First-principles data

Formula; Case; Functional; Remark; Shortest bond from adsorbate I to surface Si [Å]
atomic I adsorbed on Si-terminated Mo3Si(110) precovered with 11.8 Si per nm²; in-plane cell area 1.35 nm²; rev-vdW-DF2; the surface itself rearranges; 2.50